SevenNet-0 (machine-learned potential) run on KB2BiO6 [No. 148] (remark: without LO-TO splitting) finished: highest optical phonon frequency at Γ = 1084 cm-1
LDA+U run on Ag2FeCuP2O8 [No. 81], +3% axial strain in the [001] direction finished: largest on-site spin moment = 3.747 μ_B
PBEsol run on Ga6P4SbAs [C222] finished: softest optical mode frequency at q = 0 (negative if unstable) = 69.59 cm-1
r2SCAN run on Mg3SiO [No. 221] finished: enthalpy of formation = -1.14 eV per atom
PBEsol run on SnGe11 [No. 21], -1% isotropic strain within the (010) plane finished: theoretical band gap = 0.00 eV
rVV10 run on Sn2PbS3 [I4/mmm] finished: enthalpy of formation = -0.62 eV per atom
RPA@r²SCAN run on B20 RuGe finished: enthalpy of formation = -0.28 eV per atom
PBEsol+DMFT run on AgNi2AlTe4 [No. 121], constrained to the AgZn2AlTe4 lattice finished: largest screened d-shell local moment in the paramagnetic phase = 0.365 μ_B, maximum instantaneous local moment of a d shell = 1.055 μ_B, ratio of the quasiparticle effective mass to the band mass = 1.720
PBEsol run on Zn3HgSe2Te2 [Amm2] finished: directionally averaged hole effective mass (harmonic mean) = 0.102 mₑ, median ħω of optical transitions = 3.917 eV
PET-OMat-S (machine-learned potential) run on Rh2Ni3 [No. 71], +0.75% isotropic strain within the (001) plane finished: strain energy = 1.435 meV atom⁻¹, direction-averaged in-plane stress σip (positive for tension) = 2.498 GPa
DD-RSH-CAM run on PbCd2SSe2 [No. 8] finished: theoretical direct gap Eg,dir = 2.905 eV
MACE-MPA-0 (machine-learned potential) run on Ce4IrSeS2 [No. 10] finished: mean atomic volume = 24.6 Å³/atom